First-principles data

compound  symmetry  method  remark  magnetization M [μB/atom]
Ac4P3Se  Cmmm  r2SCAN  -  0.00
Hf1 N2 Ti2  No. 71  r2SCAN  -  0.00
Au1 O6 Sm3  No. 2  r²SCANh  4f moments left out  0.00
FeTa3S6  P6322  rev-vdW-DF2  -  0.00
GaSiO3  I41/a  r²SCAN0  -  0.00
O12 Sn4 Ti3 Zr1  No. 107  HSE06  -  0.00
HfZrSeS5  Pm  r²SCAN+rVV10  -  0.00
La7 O30 Ta3 W4  No. 2  HSE06  -  0.00